Calculated properties

According to LDA, rhombohedral Mg₂Cu₃S₄Te (R3m) (+3% uniaxial strain parallel to [0001]) has a calculated VBM–CBM gap of 0.00 eV.

According to vdW-DF2, trigonal CrTiSiC₃ (P3m1) (lattice parameters set to WTiSiC₃ values) has a calculated VBM–CBM gap of 0.00 eV.

According to evGW0@r2SCAN, RbTaF6 (Fm-3m) has a calculated VBM–CBM gap of 11.97 eV.

At the PET-OMAD-S (machine-learned potential) level, tetragonal Mg₂Y₃Sc (P4/mmm) shows a formation enthalpy of -0.03 eV atom⁻¹.

At the r2SCAN level, rhombohedral CsRbPtH₂ (R3m) shows a calculated VBM–CBM gap of 2.58 eV.

According to HISS, monoclinic Ti₂HgI₂Br₂ (C2/m) has a V/N of 32.2 A^3/atom.

At the DSH level, rhombohedral La₂SH₄ (R-3m) (lattice parameters set to Ac₂SH₄ values) shows a calculated VBM–CBM gap of 3.28 eV.

At the HISS level, orthorhombic MoTa₂NbC₄ (Pmmm) shows a calculated VBM–CBM gap of 0.00 eV.